Simulation summary

* clean Cu(111), surface Cu atom (bonded to 9 Cu, and to Ge of the adsorbate; level with the adsorbate-free surface's top heavy atom; one of 2 alike) beside reacted GeH4 (split into GeH3 (on Cu) and H (on Cu)), surface concentration Γ = 1.14 nm⁻²: r²SCAN ΔSCF on r²SCAN+rVV10 geometries (remark: its lab check passed, but had no case like this; other products may be lower) copper 2p3/2 electron binding energy below the Fermi level after calibration against a single experimental peak 932.71 eV, ΔEB(Cu 2p3/2) relative to the substrate line -0.10 eV, Cu 2p3/2 initial-state shift vs. the substrate line -0.17 eV, Cu 2p3/2 XPS shift due to final-state effects, measured from the substrate's own peak 0.07 eV